First-principles data

compound	symmetry	system	method	remark	result	experimental value
MoSn3S4Te4	Cm	Se substituting for Te (4-fold site), 1 in 8	r2SCAN+SOC	doubtful: the cells may differ in a second way, such as a distortion that only some of them made, so their differences needn't come from the stated change	density of states within about 0.4 eV of the Fermi level 0.381 states/eV per atom	-
Sc-Ta-Co-Bi compound ScTaCo2Bi2	Pmn21	(100) surface, 8.6 Å film	r2SCAN	-	surface energy 1.54 J/m²	-
θ-tantalum nitride	-	Ba-for-Ta substitution (Ba_{Ta}), 1 in 18	BEEF-vdW	doubtful: it includes the strain energy of another functional's geometry	substitution energy 7.61 eV	-
CuCeOS(100) surface	P4/nmm	3.8 Å film	PBEsol	-	largest spin moment on one atom 0.738 μB	-
zinc sulfide	Cm	Co-for-Zn substitution (Co_{Zn}) (site 2 of 5), 1 in 15	optB86b-vdW+SOC	-	net spin moment of the cell 2.958 μB; largest spin moment on one atom 2.268 μB; largest orbital moment on one atom, in size 0.155 μB	-
ZrRb2Br3Cl3	Fmm2	-	LDA	-	hole mass (harmonic mean over directions) 0.826 m_e	-
ordered Si0.5Ge0.5	Pmmn	neutral antisite Si on the Ge sublattice (Si_{Ge}), 32-atom cell, Ge-rich	r2SCAN+rVV10	doubtful: it includes the strain energy of another functional's geometry	formation energy -0.05 eV	-
Cs2GeF2BrCl3	Fmm2	-	HSE06	-	volume 30.7 Å³ per atom	-
Ta-Mn-Ni compound Ta2Mn3Ni	R-3m	-	HSE12	-	density of states within about 0.4 eV of the Fermi level 0.469 states/eV per atom	-
Co-Ni-Al compound CoNi4Al3	Cmmm	-	SevenNet-0 (machine-learned potential)	-	shear modulus (Hill average) 55.04 GPa; Young's modulus (Hill average) 148.5 GPa; highest zone-centre vibration of the computed cell 362.3 cm⁻¹; Poisson's ratio (Hill average) 0.349; longitudinal speed of sound in a polycrystal 5.963 km/s; transverse speed of sound in a polycrystal 2.875 km/s	-
BiCaBS4	P-1	neutral native Ca interstitial (Ca_{i}), 28-atom cell, from the pure elements	rVV10	-	formation energy -1.56 eV	-
La-Cu compound La3Cu	Imm2	(100) surface, 9.0 Å film	HSE06	-	density of states within about 0.2 eV of the Fermi level 0.883 states/eV per atom	-
cesium rubidium copper arsenide Cs3RbCu2As2	Pm	Ba-for-Rb substitution (Ba_{Rb}), 1 in 4	WC	doubtful	net spin moment of the cell 0.003 μB; largest spin moment on one atom 0.001 μB	-
Sc-Ru-Al compound Sc8Ru2Al	Cm	-	r2SCAN	-	lattice constant a 8.067 Å; lattice constant b 14.68 Å; lattice constant c 4.864 Å	-
Ti-Rh-Pt compound Ti3RhPt2	P4/mmm	(101) surface, 10.9 Å film	mBEEF	-	density of states within about 0.2 eV of the Fermi level 0.994 states/eV per atom	-
γ-indium monoselenide	-	Al-for-In substitution (Al_{In}) (site 2 of 2), 25% Al	rVV10	-	computed widest gap near the Fermi level 0.209 eV; computed gap between filled and empty levels 0.209 eV	undoped InSe (rhombohedral, R3m): band gap 1.32 eV (indirect)
iron platinum oxide FePtO3	Cmmm	-	PBEsol	-	volume 10.7 Å³ per atom	-
Zr-Rh-Cu-Al compound Zr3RhCu2Al3	P31m	neutral vacancy on the Zr sublattice (V_{Zr}), 27-atom cell, from the pure elements	r2SCAN+D3(BJ)-ATM	-	formation energy 4.08 eV	-
Nb4InC2P	P-6m2	(11-20) surface, 8.0 Å film	PBEsol	-	surface energy 2.66 J/m²	-
ZrSeTe	-	As-for-Se substitution (As_{Se}) in a sheet, 1 in 12	r2SCAN	-	lattice constant a 3.902 Å; height between the outermost atoms 3.359 Å; mean distance from the doped site to its 3 nearest neighbours 2.618 Å; change in area per atom -1.067 %	-
calcium magnesium fluoride CaMgF4	C2/c	neutral Cu interstitial (Cu_{i}), 24-atom cell, from the pure elements	r2SCAN	-	formation energy 5.19 eV	-
Co-Ni-Sn compound CoNi2Sn4	C2/m	(110) surface, 3.8 Å film	HSE06	doubtful: it includes the strain energy of another functional's geometry	surface energy 0.84 J/m²	-
Sc-Co-Cu compound Sc4CoCu3	P4/mmm	(110) surface, 8.9 Å film	HSE06	-	computed band gap 0.00 eV	-
GaAg2GeTe4	I-4	neutral vacancy on the Ga sublattice (V_{Ga}), 32-atom cell, from the pure elements	SG4	doubtful: it includes the strain energy of another functional's geometry	formation energy 0.53 eV	-
CdCN2	R-3m	Ge substituting for N, 3.85% Ge	r2SCAN	-	net spin moment of the cell 1 μB; largest spin moment on one atom 0.084 μB	-
Ca-In-Hg compound Ca10InHg5	Cmmm	close pair	PBEsol	-	density of states within about 0.4 eV of the Fermi level 0.912 states/eV per atom; interaction energy of the pair (negative for attraction) -0.042 eV	-
lanthanum iron nickel germanide La2FeNiGe4	Amm2	neutral antisite Ni on the Fe sublattice (Ni_{Fe}), 32-atom cell, from the pure elements	r2SCAN	-	formation energy -1.28 eV	-
MgTiO3	P-1	(100) surface, 10.0 Å film	PBEsol	-	surface energy 0.82 J/m²	-
Rb2RhF6	P-3m1	(11-20) surface, 8.8 Å film	PBEsol+DMFT	-	computed band gap 0.00 eV	-
Sc6TaO12	R-3	(10-11) surface, 11.8 Å film	r2SCAN	-	mean distance to the nearest neighbour 1.997 Å; distance between the film's outermost nuclei 10.90 Å; shortest distance between two atoms 1.930 Å	-
Al6P2As3Sb	P3m1	Sn-for-As substitution (Sn_{As}) (site 3 of 3), 1 in 9	PBEsol+D3(BJ)	doubtful	net spin moment of the cell 0.250 μB; largest spin moment on one atom 0.074 μB	-
Nb-Ir compound NbIr	Pmma	Zn-for-Ir substitution (Zn_{Ir}) (site 1 of 2), 1 in 12	HSE06	-	substitution energy 1.26 eV	-